Simulation summary

- otherwise clean Si0.5Ge0.5(001)-2×1, strained to the lattice of Si (−2.0%), reaction H* + H* → H2(g) (recombinative desorption) at neighbouring atoms of two dimers in one row (Ge-H and Ge-H), 2.36 nm² cell: r2SCAN+rVV10 (remark: a state with two lone dangling bonds may have a lower, spin-polarized form; one random arrangement of the alloy) zero-point correction to the reaction energy (to the separated products) -0.14 eV
- clean 2×1-reconstructed Si(001) surface containing rebonded SB steps, reaction PH3(g) → PH2* + H* (dissociative adsorption) at two neighbouring rebonded atoms at a step's foot (bare Si and bare Si), 4.73 nm² supercell: r2SCAN+rVV10 (remark: a structure isn't fully relaxed; other bonds change too; the steps were kept buckled, though a level form with spins is lower in some methods) zero-point correction to the reaction energy (from the separated reactants to the product) 0.07 eV
- 4H-SiC(11-20) with H on all other sites, reaction SiCl2(g) → SiCl2* (addition to dangling bonds; one Si atom bonds to the bare site) at a bare Si atom, next to an H-covered C atom, in-plane cell area 1.07 nm²: r2SCAN+rVV10 zero-point correction to the reaction energy (from the separated reactants to the product) 0.05 eV
- m-HfO2(001) surface hydroxylated with 7.6 bridge-bonded OH per nm², reaction O-H* + O-Hf(C5H5)(NMe2)2* → (O)2Hf(C5H5)(NMe2)* + HNMe2 (later ligand exchange; following O-H* + HfCp(NMe2)3 → O-Hf(C5H5)(NMe2)2* + HNMe2; the grafted Hf is bonded to two O and one OH of the surface), 1.06 nm² supercell: r2SCAN+rVV10 zero-point correction to the reaction energy (to the separated products) -0.05 eV